1. am-InGaZnO4, Ga atom (bonded to 5 O at 1.87 to 1.99 Å), defect-free, quenched sample 2: HSE06 on r2SCAN geometries (remark: such values missed their lab check; a learned potential made the glass) quadrupole coupling C_Q of ⁷¹Ga 10.9 MHz